DFT results

Crystal  Space group  System  Method  Remark  Result  measured
Ti4PdPt3Sn4  P-43m  +2.25% shear strain between [110] and [001]  HSE06  -  theoretical direct band gap 1.026 eV  -
Sc3In2AlN6  C2/m  -1.5% biaxial strain in the (001) plane  LDA  -  average electron effective mass 0.55 m₀  -
ilmenite sodium bismuthate  R-3  -  HSE06@PBE  -  theoretical band gap 2.59 eV  band gap = 2.62 eV
Ru3Ga4  C2/m  +1% biaxial strain in the (100) plane  PBEsol  -  DOS within ~0.2 eV of EF 0.751 states/eV per atom; E_strain 1.323 meV atom⁻¹; average in-plane stress (tensile positive) 1.166 GPa  -
SrFe2P2  I4/mmm  at 2.5 GPa  PBEsol  -  volume per atom 15.4 Å³/atom  -
BaFe2PbO6  P4/mmm  -2.4% biaxial strain in the (001) plane, other dimensions held  r2SCAN  -  DOS within ~0.2 eV of EF 0.188 states/eV per atom; spin polarisation near the Fermi level 6.96 %; largest single-site spin moment (m_max) 3.238 Bohr magnetons  -
orthorhombic iron tetraboride  -  -3% biaxial strain in the (010) plane  PBEsol  -  DOS within ~0.2 eV of EF 0.302 states/eV per atom; E_strain 22.84 meV atom⁻¹; average in-plane stress (tensile positive) -17.92 GPa  -
MoSeTe  P-6m2  -  PBE+D3(BJ)  doubtful  average electron effective mass 0.47 m₀  -
Al3PAs2  Imm2  +2% uniaxial strain along [100]  PET-OMat-S (machine-learned potential)  -  volume per atom 22.8 Å³/atom  -
Ba2ScTaO6  P4/mmm  -  r2SCAN  doubtful  average electron effective mass 0.47 m₀  -
SrBaRhO4  I4mm  +2.4% biaxial strain in the (001) plane  PET-OMat-S (machine-learned potential)  -  volume per atom 15.4 Å³/atom  -
Ga3Al3AsP5  P1  -  PBE  -  heat of formation -0.50 eV per atom  -
ThCo2Sn2  P4/nmm  spins alternating (110) planes  PBEsol  -  theoretical band gap 0.00 eV  -
rock-salt AgBr  Fm-3m  -  r2SCAN  -  theoretical band gap 1.25 eV  band gap = 2.6 eV (optical excitation energy)
PdHgPb4  I422  -2% uniaxial strain along [001]  WC  -  DOS within ~0.2 eV of EF 0.406 states/eV per atom  -
hafnium oxysulfide  P2_13  -  PBE  -  volume per atom 15.4 Å³/atom  -
MgTiGeO5  Amm2  +1.5% biaxial strain in the (100) plane  PBEsol  -  E_strain 5.305 meV atom⁻¹; average in-plane stress (tensile positive) 5.029 GPa  -
rutile titanium dioxide  -  +1% uniaxial strain along [001]  LDA  -  theoretical direct band gap 1.755 eV  unstrained TiO2 (rutile, P42/mnm): smallest direct gap = 3.2 eV
Cd2AsI  R3m  -  PET-OMat-S+D3(BJ) (machine-learned potential)  -  lowest zone-center optical phonon frequency (negative if imaginary) 26.85 cm-1  -
SnBi2Se4  F222  -  PBEsol  -  lattice constant a 8.284 Å; b-axis length 8.290 Å; c-axis lattice parameter 11.61 Å; ρ 7.106 g cm⁻³; ⟨dNN⟩ 2.913 Å  -
Ag2YInSe4  I-4  -  r2SCAN  -  heat of formation -0.88 eV per atom  -
Ir5Co3Al8  Amm2  +2% biaxial strain in the (100) plane  PBE  -  DOS within ~0.4 eV of EF 0.320 states/eV per atom  -
cubic double perovskite Sr2AlSbO6  -  at 20 GPa  PBE+D4  -  average electron effective mass 0.36 m₀  -
Hf2ZrC3  P-3m1  -  PBEsol  -  volume per atom 12.4 Å³/atom  -
NaNCO  R3m  -  GLLB-SC  -  average electron effective mass 0.68 m₀  -
ZnLaScO4  I4mm  -  HSE06  -  theoretical band gap 2.07 eV  -
L11 NiCu  R-3m  at 2 GPa  PBEsol  -  lattice constant a 2.462 Å; c-axis lattice parameter 12.15 Å; ρ 9.551 g cm⁻³; ⟨dNN⟩ 2.462 Å; smallest first-neighbour distance of copper 2.462 Å; d_max from Cu to its first coordination shell 2.474 Å  -
C15 TiCo2  Fd-3m  -  LDA  -  ρ 8.069 g cm⁻³; ⟨dNN⟩ 2.425 Å; lattice constant a 6.486 Å; average nearest-neighbor distance at the 16-coordinate Ti site 2.719 Å  a = 6.69 Å (MgCu2 type (C15))
manganese distannide  I4/mcm  -  PBEsol  -  DOS within ~0.2 eV of EF 0.535 states/eV per atom; spin polarisation near the Fermi level -33.33 %; largest single-site spin moment (m_max) 2.216 Bohr magnetons  ordered moment = 2.33 μB (for Mn)
Ag5LiF6  P-3m1  -  PW91  doubtful  DOS within ~0.4 eV of EF 0.076 states/eV per atom  -
Al3AsSb2  Imm2  -  RPBE  -  lowest zone-center optical phonon frequency (negative if imaginary) 69.06 cm-1  -
CdSnSb2  R3m  -0.75% uniaxial strain along [1-100]  MACE-MPA-0 (machine-learned potential)  -  E_strain 0.160 meV atom⁻¹; tension-positive uniaxial stress -0.188 GPa  -